Computed values

Within DFT (PBEsol), La-substituted Al0.67Sc0.33N in the layered hexagonal phase, kept flat, with La at 16.7% cation-site occupancy (stress-free, one quasi-random Al24Sc16La8N48 cell) (remark: not checked against measurements) is found to have a relative energy with respect to the wurtzite phase of 115.0 meV per formula unit.
zinc-blende-type AlN alloyed with Ca and Zr at cation fractions of 16.7% and 16.7%, respectively (stress-free, one quasi-random Al32Ca8Zr8N48 cell) was studied in r²SCAN+rVV10 (remark: not checked against measurements), where its relative energy with respect to the wurtzite phase equals 75.0 meV per formula unit.
layered hexagonal (held flat) AlN with Sc on 8.33% of the cation sites (stress-free, one quasi-random Al44Sc4N48 cell) was studied in r2SCAN meta-GGA (remark: not checked against measurements), where its relative energy with respect to the wurtzite phase equals 184.2 meV per formula unit.
Sc-doped zinc-blende GaN (16.7% of cations replaced) (stress-free, one quasi-random Ga40Sc8N48 cell) was studied in DFT (PBEsol) (remark: not checked against measurements), where its relative energy with respect to the wurtzite phase equals 30.2 meV per formula unit.
rock salt Al0.75Sc0.25N with Ca on 2.08% of the cation sites and Hf on 2.08% of the cation sites (stress-free, one quasi-random Al34Sc12HfCaN48 cell) was studied in DFT-LDA (remark: the same calculation in r2SCAN+rVV10 missed its lab check), where its relative energy with respect to the wurtzite phase equals 59.4 meV per formula unit.
B-doped zinc-blende Ga0.75Sc0.25N (4.17% of cations replaced) (stress-free, one quasi-random Ga34Sc12B2N48 cell) was studied in r2SCAN meta-GGA (remark: not checked against measurements), where its relative energy with respect to the wurtzite phase equals 43.6 meV per formula unit.
zinc-blende-type GaN alloyed with Zn and Nb at cation fractions of 16.7% and 8.33%, respectively (stress-free, one quasi-random Ga36Zn8Nb4N48 cell) was studied in HSE06 on r²SCAN+rVV10 geometries (remark: not checked against measurements), where its relative energy with respect to the wurtzite phase equals 67.9 meV per formula unit.
layered hexagonal (held flat) AlN with Zn on 4.17% of the cation sites and Ti on 4.17% of the cation sites (stress-free, one quasi-random Al44Zn2Ti2N48 cell) was studied in DFT (PBEsol) (remark: not checked against measurements), where its relative energy with respect to the wurtzite phase equals 167.1 meV per formula unit.
Within r²SCAN+rVV10, rock salt GaN with Ca on 16.7% of the cation sites and Ta on 8.33% of the cation sites (stress-free, one quasi-random Ga36Ca8Ta4N48 cell) (remark: this method missed its lab check) is found to have a relative energy with respect to the wurtzite phase of 455.3 meV per formula unit.
Within r2SCAN meta-GGA, zinc blende Al0.75Sc0.25N with Lu on 12.5% of the cation sites (stress-free, one quasi-random Al30Sc12Lu6N48 cell) (remark: not checked against measurements) is found to have a relative energy with respect to the wurtzite phase of 121.6 meV per formula unit.
Within DFT (PBEsol), AlN:Zn,Ti (12.5 and 12.5 cat%, respectively), layered hexagonal structure with the layers fixed flat (stress-free, one quasi-random Al36Zn6Ti6N48 cell) (remark: not checked against measurements) is found to have a relative energy with respect to the wurtzite phase of 124.3 meV per formula unit.
Within r2SCAN meta-GGA, Zn0.67Mg0.33O with 8.33% cation-site Y doping compensated by 4.17% cation-site vacancies in the layered-hexagonal (h-BN-type) phase, layers held planar (stress-free, one quasi-random Zn26Mg16Y4O48 cell) (remark: not checked against measurements) is found to have a relative energy with respect to the wurtzite phase of 49.2 meV per formula unit.